First-principles data

GaAlSb2 (P-4m2), interstitial Si, an ordered alloy; DFT-HSE06 (remark: a lower state may be missing; this method missed its lab check); q_max (stable charge states): 2 e